Within transition-state theory on rev-vdW-DF2//r2SCAN+rVV10, the reaction CF3C2H4SH → C3H4F3S* + H* (by C-H scission) on bare Mo(110) (1.12 nm² cell, gas at 10 Pa) (remark: this method missed its lab check on sticking probabilities; assumes that the H is carried off; with estimated vibrations) is found to have a log₁₀ of the net reaction rate per surface site (s⁻¹) at 150 °C, side reactions ignored of 4.3, a log₁₀ of the net reaction rate per surface site (s⁻¹) at 250 °C, side reactions ignored of 4.3, a log₁₀ of the net reaction rate per surface site (s⁻¹) at 350 °C, side reactions ignored of 4.3 and a log₁₀ of the net reaction rate per surface site (s⁻¹) at 450 °C, side reactions ignored of 4.2.

Within r2SCAN+rVV10 + harmonic transition-state theory on rescaled r2SCAN geometries and vibrations, H<sub>i</sub> diffusion in vanadium mononitride in P-6m2 (direction of most rapid transport [001], excluding tunnelling effects) (remark: not checked against measurements) is found to have a log₁₀ D (D in m²/s) at 100 °C of -17.2, a log₁₀ D (D in m²/s) at 400 °C of -11.9, a log₁₀ D (D in m²/s) at 800 °C of -9.4, a diffusion activation energy Q (from the slope of the Arrhenius plot at 400 °C) of 0.89 eV and a common logarithm of the diffusion frequency factor D₀ in m²/s at 400 °C of -5.2.

Mg on In's site in zinc-blende InAs in F-43m (charge -1) was studied in HSE06 (partly with r2SCAN force constants) + T-matrix (remark: not checked against measurements; the defect's scattering is probably a little low; a weak resonance can come from the cell's size; the change in the bonds probably reaches beyond the atoms calculated), where its resonant frequency of phonon–defect scattering equals 2.5 THz.

The (3 -1 1)-oriented surface of aluminium in Fm-3m (unreconstructed (100) vicinal) was studied in DFT (PBEsol) (remark: not checked against measurements), where its specific surface energy equals 1.15 J m-2.

Within scalar-relativistic r2SCAN, a homonuclear pair of neutral fluorine atoms in isolation (lowest-energy state found, zero impact parameter, as a function of c.m. collision energy) (remark: not checked against measurements) is found to have a minimum approach distance at an energy of 1 eV of 1.119 angstrom, a minimum approach distance at an energy of 3 eV of 1.057 angstrom, a minimum approach distance at an energy of 10 eV of 0.939 angstrom, a minimum approach distance at an energy of 30 eV of 0.793 angstrom, a minimum approach distance at an energy of 100 eV of 0.614 angstrom and a minimum approach distance at an energy of 300 eV of 0.4476 angstrom.

Within DD-PBE0 + transition-state theory with r2SCAN prefactors, a-Ga<sub>2</sub>O<sub>3</sub> containing one V_O (model 5 (180 atoms/cell)) (remark: a learned potential made the glass; not checked against measurements) is found to have a base-10 logarithm of the defect diffusivity in cm²/s at 100 °C, Fermi energy at the conduction band edge, with trapping at charge 0 of -49.2, a base-10 logarithm of the defect diffusivity in cm²/s at 200 °C, Fermi energy at the conduction band edge, with trapping at charge 0 of -38.8, a base-10 logarithm of the defect diffusivity in cm²/s at 300 °C, Fermi energy at the conduction band edge, with trapping at charge 0 of -32.1 and a base-10 logarithm of the defect diffusivity in cm²/s at 400 °C, Fermi energy at the conduction band edge, with trapping at charge 0 of -27.4.

Within r2SCAN+rVV10, the reaction MoCl5 → MoCl5* (between the inhibitors) at a full inhibitor layer of bis(dimethylamino)dimethylsilane (bound by SiMe2(NMe2)2 + H* → SiC4H12N* + C2H7N; 1.8 per nm²) on a-Al<sub>2</sub>O<sub>3</sub> with a surface OH coverage of 7.2 per nm² (supercell area of 1.11 nm²) (remark: not checked against measurements; one patch of a glass that a learned potential made; the slab has a lower form; the top may be a constrained point on the way into the layer) is found to have an energy of the transition state with respect to the separated reactants of -0.54 eV and a surface reaction barrier starting from the adsorbed state of 0.14 eV.

Within HSE06 + Boltzmann transport with a constant relaxation time, ZnNi3B2 in C2/m (r2SCAN structure, axes b < c < a) (remark: the same calculation in r2SCAN missed its lab check on Hall coefficients for a constant mean free path) is found to have an orientation-averaged normal Hall coefficient at 295 K (low field, negative for n-type conduction) of 0.956 ×10⁻¹⁰ m³/C.

Within HSE06-D3//r2SCAN+rVV10, acetylacetone (enol) adsorbed on Si0.5Ge0.5(100)-(2×1), with one H on each dimer atom (coverage 0.82 per nm², intact) (remark: not checked against measurements; one random arrangement of the alloy; at best metastable, as a reacted form is lower in r2SCAN+rVV10) is found to have an E<sub>ad</sub> (negative values indicate attraction to the surface) of -0.48 eV.

the aqueous cleavage of the Si-O bond of Si(OH)2-O in the ring Si(OH)2O(Si(OH)2O)2 (a cluster model of strained SiO2) by water (helped by H3PO4) (extra explicit waters: 3, etchant: 1 M, mechanism: associative) was studied in ωB97M-V/SMD//B3LYP-D4 (remark: this method missed its lab check), where its gas-phase electronic energy component of the Gibbs free energy of activation at 25 °C equals -81.0 kJ/mol, its ΔΔG‡_solv (continuum model, 25 °C) equals 71.5 kJ/mol, its contribution of the zero-point energy change to the free energy of activation at 25 °C equals 12.0 kJ/mol, its ΔH‡_thermal (25 °C, excl. ZPE) equals -9.2 kJ/mol and its −TΔS‡ at 25 °C equals 78.8 kJ/mol.

Within HSE06 hybrid DFT, the Σ5 (210)[001] symmetric tilt grain boundary in rock-salt MgO (remark: not checked against measurements) is found to have a σ<sub>GB</sub> (grain boundary energy) of 1.451 J m-2.

Within PBEsol on r2SCAN+rVV10 geometries, rutile TiO2 with 2 Ca for Ti and 2 O vacancies in 8 formula units (lowest arrangement found, stress-free, space group Ima2, the ideal rutile cell's axes a ≤ b) (remark: not checked against measurements; the rutile cell is probably only metastable; the rutile cell is partly reconstructed) is found to have an avg. O Born effective charge (BEC, aa component) of -2.47 e, a site-averaged b-axis Born effective charge of oxygen of -2.47 e and a mean O Born charge Z* parallel to the c axis of -2.82 e.

Within HSE06 hybrid DFT, an O vacancy in amorphous Ga-Zn oxide (Ga:Zn = 1:1) (mean over 13 sites with 2 Ga + 1 Zn around the O site) (remark: a learned potential made the glass; not checked against measurements; the RPA puts such levels lower in energy) is found to have a (2+/0) defect level below the bottom of the conduction band of 0.42 eV, a trap depth below E<sub>C</sub> of the (+2/0) level, after any downhill migration hop in each charge state of 0.23 eV and an ε(+2/0) referenced downward from E<sub>CBM</sub>, both charge states constrained to one site of 0.66 eV.

one Cu atom on free-standing monolayer 1H-MoTe2 with one Te vacancy in the upper face was studied in r2SCAN+rVV10 (remark: not checked against measurements; the highest hop lies on one face, not in the crossing), where its ΔE‡ for downward passage through the sheet, relative to the landing site on the upper face equals 2.11 eV and its ΔE‡ for upward passage through the sheet, relative to the landing site on the lower face equals 0.48 eV.

the TiBr<sub>4</sub> + SiH<sub>3</sub> → TiBr<sub>3</sub> + SiH<sub>3</sub>Br reaction with all species adsorbed on Si-terminated TiSi<sub>2</sub>(111) in the C54 structure was studied in harmonic transition-state theory on RPBE//rev-vdW-DF2 (remark: a pose with a barely broken bond is lower), where its log10 of the reverse rate coefficient in s⁻¹ per surface site at 300 °C, for unit coverages of the reacting species equals 5.5.

Within HSE06 on r2SCAN geometries, a Zn atom (bonded to 4 O; 3.96 Å from the defect) at interstitial H (charge +1; as a hydroxyl; nearest metals Ga at 2.4 Å, Zn at 2.5 Å, Zn at 2.6 Å, Zn at 2.8 Å and Ga at 2.9 Å) in amorphous indium gallium zinc oxide with an atomic ratio of In:Ga:Zn = 1:1:2 (remark: such values missed their lab check; a learned potential made the glass) is found to have a ⁶⁷Zn C_Q of -30.3 MHz.

The reaction P=O + H2O → P(OH)-OH of one molecule with one P=O bond in borophosphosilicate glass with a 3:2:14 molar ratio of boron to phosphorus to silicon (model composition Si<sub>28</sub>B<sub>6</sub>P<sub>4</sub>O<sub>75</sub>) (mean from a sample of 3 typical bonds) was studied in rev-vdW-DF2 on r2SCAN+rVV10 geometries (remark: barely checked against measurements; the glass is a bond-switching model; probably about 0.2 eV too low, to judge by coupled cluster on molecules), where its E<sub>TS</sub> (vs. free gas + empty glass) equals 0.84 eV.

Within HSE06 hybrid DFT, an H interstitial near the Al<sub>2</sub>O<sub>3</sub>/GaN(0001) interface (N-face (000-1) GaN/Al<sub>2</sub>O<sub>3</sub> interface 2, 0.8 Å on the GaN side, bonded to 1 N in charge state +1, to 3 Al in charge state -1) (remark: one site in one model; one charge is only metastable; the H stays a proton, with its electrons on the stack's own atoms; this method missed its lab check; includes rebonding) is found to have a defect transition level above the valence band of GaN for charge 0 → +1, without lattice relaxation after the transition of 2.52 eV, an E<sub>rel</sub> (q: 0 → +1, after the vertical transition) of 2.03 eV and an offset ΔQ of the potential energy minima in the configuration coordinate diagram, +1/0 of 6.0 amu^½ Å.

wurtzite ZnO containing 33.3 at.% magnesium relative to total cations ((0001) layer biaxially strained by -2%, one quasi-random Zn<sub>32</sub>Mg<sub>16</sub>O<sub>48</sub> structure, one polar domain) was studied in r2SCAN+rVV10, where its clamped-ion piezoelectric constant e33 equals -0.54 C m⁻², its ion-relaxation contribution to e33 equals 1.70 C m⁻² and its clamped-ion elastic constant C33 equals 327 GPa.

A recoiling Si atom in Si3N4 (β-Si3N4 structure, bonded to 4 N, 182-atom cell at 0 K, kicked along [0.23 0.03 -0.26 1], 60° from pointing at a bonded neighbour, on a line that passes 1.2 Å from the N atom 3.4 Å ahead, one trajectory after a recoil of 35.7 eV) was studied in r2SCAN molecular dynamics, where its PKA kinetic energy at t = 3.59 fs equals 32.21 eV, its PKA kinetic energy at t = 5.05 fs equals 30.23 eV, its PKA kinetic energy at t = 7.32 fs equals 27.69 eV, its PKA kinetic energy at t = 11.34 fs equals 23.45 eV, its PKA kinetic energy at t = 16.62 fs equals 17.23 eV and its PKA kinetic energy at t = 25.37 fs equals 5.16 eV.

Within PBE0-D3(BJ)//ωB97X-D3(BJ), the gas-phase dissociative electron attachment e⁻ + Ge(OMe)2 → Ge(OMe)⁻ + OCH3 (remark: not checked against measurements) is found to have a thermodynamic threshold (T = 0 K) of 3.01 eV.

Within transition-state theory on r2SCAN+rVV10, the reaction Mo(cht)(CO)3 → Mo(cht)(CO)2* + CO* (Mo(cht)(CO)3 = tricarbonyl(cycloheptatriene)molybdenum) at a full inhibitor layer of 3-hexyne (bound by hexyne → C6H9* + ½ H2; 3.4 per nm²) on clean W(110) (supercell area 1.48 nm², p<sub>gas</sub> = 10 Pa) (remark: not checked against measurements; an unconfirmed saddle; with estimated vibrations) is found to have an Arrhenius activation energy for reaction from the adsorbed state (250 °C) of 1.66 eV, a log10 A (s⁻¹), reaction from the adsorbed state, 250 °C of 9.7, a log k (base 10, k in s⁻¹) for the surface reaction from the adsorbed state at 250 °C of -6.3 and a log10 of the gross forward rate per site in s⁻¹ at 250 °C, not corrected for the reverse reaction of -15.2.

The Ru<sub>i</sub> defect in tetragonal lead titanium oxide was studied in HSE06 hybrid DFT, where its closest ruthenium–oxygen distance, charge state +4 equals 1.90 angstrom, its closest ruthenium–oxygen distance, charge state +3 equals 1.90 angstrom, its closest ruthenium–oxygen distance, charge state +2 equals 1.97 angstrom, its closest ruthenium–oxygen distance, charge state +1 equals 2.05 angstrom and its closest ruthenium–oxygen distance, charge state 0 equals 2.06 angstrom.

The reaction Ge2H5* → GeH* + GeH4(g) (elimination from an adsorbed fragment; the group's GeH3 leaves with one of its own H atoms) at two bonded surface atoms (Si-Ge2H5 and Si-H) on Si(110) surface with its remaining dangling bonds terminated by H (surface supercell of 1.25 nm²) was studied in rev-vdW-DF2//r2SCAN+rVV10 (remark: not checked against measurements), where its activation energy equals 1.43 eV, its reverse barrier height with respect to the products in their adsorbed state equals 0.28 eV and its overall energy barrier including desorption (largest rise from any state to a later one) equals 1.43 eV.

a single O-for-Ni substitution 0.3 Å under the mixed Ni–Si termination of NiSi(111) (axis convention b < a < c, O relaxes away from the substitutional site) was studied in BEEF-vdW on rescaled rev-vdW-DF2 geometries (remark: the same calculation in rev-vdW-DF2 missed its lab check on pure metals), where its substitutional formation energy (O from H<sub>2</sub>O(g) − H<sub>2</sub>(g), Ni to ferromagnetic solid Ni) equals 0.23 eV.

Within PBEsol + dilute-defect thermodynamics, Al3Ni in Pnma (0.2 at.% excess Ni) (remark: the same calculation in r2SCAN missed its lab check on diffusion in compounds) is found to have a total effective barrier to diffusion via V_Al in the a direction at 300 °C, formation and migration included of 1.88 eV, a Q<sub>eff</sub> (E<sub>f</sub> + E<sub>m</sub>) for diffusion via Al interstitials, ∥ a, 300 °C of 2.99 eV and a Q<sub>eff</sub> (E<sub>f</sub> + E<sub>m</sub>) for diffusion via Ni interstitials, ∥ a, 300 °C of 1.72 eV.

A C atom (bonded to 3 H and C; one of 4 alike) of gaseous tetrakis(ethylmethylamido)hafnium (Hf(NEtMe)4) (isolated molecular species) was studied in RPBE ΔSCF on r2SCAN+rVV10 geometries (remark: its lab check passed, but lacked some of these elements), where its E<sub>B</sub>(C 1s) (E<sub>vac</sub> = 0, calibrated to one experimental line) equals 290.06 eV and its C 1s binding energy shift relative to C bonded to 4 H in gas-phase CH<sub>4</sub> equals -0.78 eV.

Within PBE0-D3(BJ)//ωB97X-D3(BJ), the gas-phase dissociative ionization e⁻ + Hf(SiMe3)(OMe)3 → Hf(SiMe3)(OMe)2⁺ + OCH3 + 2 e⁻ (remark: not checked against measurements) is found to have a thermodynamic threshold (T = 0 K) of 10.88 eV.

Within HSE06+D3(BJ)//r2SCAN+rVV10, a single Ag adatom on α-cristobalite SiO2(101) with 4.9 single silanols per nm² (unreacted with the surface) (remark: the same calculation in r2SCAN+rVV10 missed its lab check) is found to have a single-atom adsorption strength relative to the gas-phase atom (higher = more strongly bound) of 0.30 eV.

Within r2SCAN+rVV10//PBE0-D3(BJ), the gas-phase reaction Si(CH3)3(N(CH3)2) → SiH(CH3)3 + CH3NCH2 (remark: the same calculation in ωB97M-V missed its lab check on main-group barriers) is found to have a ΔH‡_298 (single step) of 321.1 kJ/mol.

Within HSEsol, the Li<sub>Zn</sub> defect in indium gallium zinc oxide in P2/m (cation-ordered structure, lowest-energy configuration for each charge state) (remark: the supercell may bias an open shell's anisotropy; not checked against measurements) is found to have a biaxial strain coefficient of the formation energy, (001) plane, tensile strain positive, charge state q = 0 of 26 meV/% and a strain coefficient of the formation energy for uniaxial stress along [100], tension positive, charge state q = 0 of -3 meV/%.

Within harmonic transition-state theory on optB88-vdW//rev-vdW-DF2, the decomposition of the NbCl adsorbate to Nb and Cl adatoms on silicon-terminated NbSi<sub>2</sub>(10-12) (remark: the same calculation in rev-vdW-DF2 missed its lab check on barriers; the surface itself rearranges) is found to have a log10 of the reverse rate coefficient in s⁻¹ per surface site at 300 °C, for unit coverages of the reacting species of 9.4.